Formula & Symmetry & Case & Functional & Result \\
\hline
Ca$_{4}$Zn$_{3}$Sn(10$\bar{1}$0) surface & R$\bar{3}$m & slab thickness = 7.5 Å & r2SCAN & surface energy 0.81 J/m2 \\
MgCuO2 & Cmme & - & r2SCAN & density of states N(E) averaged over approximately E$_{F}$ ± 0.4 eV 0.270 states/eV per atom \\
VMoNbS6 & Cm & sheet, 1 layer & r²SCAN+D3(BJ) & ionization potential (IP) 6.01 eV \\
Hf6Ga2N & P-3m1 & - & r2SCAN & R at 589 nm 49.76 %; index of refraction at 589 nm 3.052; optical extinction coefficient at a wavelength of 589 nm 2.807; index of refraction at 193 nm 1.771; optical extinction coefficient at a wavelength of 193 nm 2.182 \\